Simulation summary

With HISS, we obtain for a vacant oxygen site near the boundary between (001)-oriented SnO and its amorphous Al2O3 overlayer (6.1 Å into the amorphous Al2O3 from interface 2, at a site bonded to 3 Al) (remark: one site in one model; one charge is only metastable; a lower structure may be missing; the same calculation in HSE06 missed its lab check) a +2/+1 trap level above the SnO valence band edge of 1.41 eV.